r2SCAN+rVV10 gives a surface Zn atom (bonded to 3 O, and to F of the adsorbate; 1.4 Å below the adsorbate-free surface's top heavy atom) beside reacted ClF3 (split into ClF2 (on O and Zn) and F (on Zn)) on hydroxylated wurtzite ZnO(0001), with 5.6 bridging OH per nm² (coverage 0.92 per nm²) (remark: the slab has an unscreened polarization field; other products may be lower) a shortest bond length Zn-O of 1.93 Å, a longest bond length Zn-O of 1.97 Å and a bond length Zn-F (to the adsorbate) of 2.05 Å.